According to r2SCAN meta-GGA, N-decorated O vacancy near the interface of amorphous SiO2 on amorphous InGaZnO4 (a-InGaZnO4 side of interface 1, d = 1.3 Å) (remark: one site in one model; one charge is only metastable; the glass itself may hold the carrier; the passivant doesn't stay bonded at the defect; includes a wider rearrangement of the stack; an unsure charge correction; the same calculation in HSE06 missed its lab check) has a transition level above valence band of amorphous InGaZnO4 (+4/+3) of 1.59 eV.